Computed values

| Compound | Symmetry | Functional | Result |
|---|---|---|---|
| ZnPbSn<sub>2</sub>S<sub>2</sub>Se<sub>2</sub> | P2/m | DFT (LDA) | maximum zone-centre phonon frequency ω<sub>max</sub> of the modelled cell 251.1 1/cm |
| K<sub>2</sub>Al<sub>2</sub>SeS<sub>3</sub> | P1 | DFT-r2SCAN | maximum zone-centre phonon frequency ω<sub>max</sub> of the modelled cell 526.7 1/cm; ΔE<sub>mix</sub> vs. C2 KAlS<sub>2</sub> and C2 KAlSe<sub>2</sub> -1.822 meV per atom |